formula, symmetry, method, energy of formation [eV/atom]
monoclinic In5AlNAs5, "Pm, #6", MACE-MPA-0 (machine-learned potential), -0.1
trigonal ordered Ge0.75Si0.25, "P3m1, #156", PBEsol, 0.0